CoS<sub>2</sub>Ti<sub>6</sub> (P-62m), shear strain of +3.6% between the [0001] and [1-100] directions | SevenNet-l3i5 (machine-learned potential) | strain-induced change in total energy: 3.456 meV/atom | shear stress component: 2.142 GPa
S<sub>6</sub>SeSn<sub>4</sub>Te (R3m), shear strain of +1.8% between the [11-20] and [0001] directions | r2SCAN | strain-induced change in total energy: 0.676 meV/atom | shear stress component: 0.460 GPa
AlNbO<sub>6</sub>Sr<sub>2</sub> (P4/mmm), ε_[001] = +2%, uniaxial | PBEsol | strain-induced change in total energy: 3.317 meV/atom | longitudinal stress in uniaxial tension (+) or compression (−): 4.423 GPa
tetragonal SrHfO3 (I4/mcm), +1.5% uniaxial strain along [110], other dimensions held | r2SCAN | strain-induced change in total energy: 2.740 meV/atom | longitudinal stress in uniaxial tension (+) or compression (−): 4.492 GPa
Mg<sub>2</sub>S<sub>2</sub>Se<sub>3</sub>Zn<sub>3</sub> (Imm2), +2% (010) biaxial strain, out-of-plane dimension fixed | PET-OMat-S (machine-learned potential) | strain-induced change in total energy: 7.285 meV/atom | average in-plane stress (tensile positive): 2.387 GPa
Ba2Au3In4Ga (P-4m2), -0.5% biaxial strain in the (100) plane | PBEsol (remark: doubtful) | strain-induced change in total energy: 0.492 meV/atom
PbS (Amm2), (001) plane strained biaxially by +0.5% | r2SCAN | strain-induced change in total energy: 0.103 meV/atom | average in-plane stress (tensile positive): 0.128 GPa
AgPt<sub>4</sub>Sb<sub>3</sub>Sr<sub>2</sub> (P-4m2), ε_[001] = -4.5%, uniaxial | r2SCAN (remark: doubtful) | strain-induced change in total energy: 9.645 meV/atom
Cd5BeS3Te3 (Cm), -3.6% biaxial strain in the (001) plane | r2SCAN (remark: doubtful) | strain-induced change in total energy: 16.68 meV/atom
InGaWO6 (P-31c), -1.5% uniaxial strain along [0001], other dimensions held | PET-MAD-S 1.6 (machine-learned potential) | strain-induced change in total energy: 1.664 meV/atom | longitudinal stress in uniaxial tension (+) or compression (−): -3.193 GPa
O<sub>5</sub>TaV (Pmc2<sub>1</sub>), (001) plane strained biaxially by +4.5% | PBEsol | strain-induced change in total energy: 15.60 meV/atom | average in-plane stress (tensile positive): 4.040 GPa
TiGeO4 (I-4), +1.5% biaxial strain in the (001) plane | rigid-ion Morse (force field) (remark: doubtful) | strain-induced change in total energy: 2.268 meV/atom | average in-plane stress (tensile positive): 1.086 GPa
Cu3N (Pm-3m), +0.8% biaxial strain in the (110) plane | r2SCAN+D3(BJ)-ATM | strain-induced change in total energy: 0.942 meV/atom | average in-plane stress (tensile positive): 1.393 GPa
Nb<sub>5</sub>Te<sub>4</sub> (I4/m), ε_[001] = +3%, uniaxial | PBEsol (remark: doubtful) | strain-induced change in total energy: 5.856 meV/atom
Ag3Pd3InSb (Imm2), -1.2% biaxial strain in the (010) plane | PET-OMat-S (machine-learned potential) | strain-induced change in total energy: 2.659 meV/atom | average in-plane stress (tensile positive): -2.017 GPa
wurtzite-derived N<sub>3</sub>PZn<sub>2</sub>, ε_[100] = +2.4%, uniaxial | PET-OMAD-S (machine-learned potential) | strain-induced change in total energy: 4.667 meV/atom | longitudinal stress in uniaxial tension (+) or compression (−): 5.905 GPa
Ca<sub>2</sub>S<sub>6</sub>SnZr (P2<sub>1</sub>/c), +1.6% (001) biaxial strain, out-of-plane dimension fixed | PET-OMat-S (machine-learned potential) | strain-induced change in total energy: 5.539 meV/atom | average in-plane stress (tensile positive): 2.346 GPa
Cr3Si-type AlMo<sub>3</sub>, +2.25% (111) biaxial strain, out-of-plane dimension fixed | CHGNet 0.3.0 (machine-learned potential) | strain-induced change in total energy: 16.70 meV/atom | average in-plane stress (tensile positive): 8.036 GPa
BeLi<sub>2</sub>SiTe<sub>4</sub> (P1), (001) plane strained biaxially by +4.5% | r2SCAN | strain-induced change in total energy: 10.54 meV/atom | average in-plane stress (tensile positive): 1.306 GPa
Br<sub>6</sub>MgV (R-3), (0001) plane strained biaxially by +1.5% | MACE-MPA-0 (machine-learned potential) | strain-induced change in total energy: 1.221 meV/atom | average in-plane stress (tensile positive): 0.459 GPa
FeMgPd<sub>6</sub> (P4/mmm), (001) plane strained biaxially by +2% | EAM (force field) | strain-induced change in total energy: 3.657 meV/atom | average in-plane stress (tensile positive): 1.769 GPa
ZnCd4S4Se (P1), -1.5% uniaxial strain along [010] | PBEsol | strain-induced change in total energy: 1.023 meV/atom | longitudinal stress in uniaxial tension (+) or compression (−): -0.809 GPa
Sn2MgO3 (Pmn21), +1% biaxial strain in the (001) plane | PET-OMAD-S (machine-learned potential) | strain-induced change in total energy: 0.907 meV/atom | average in-plane stress (tensile positive): 0.582 GPa
chalcopyrite ZnGeP2 (I-42d), +3% uniaxial strain along [110] | PBEsol | strain-induced change in total energy: 6.733 meV/atom | longitudinal stress in uniaxial tension (+) or compression (−): 3.660 GPa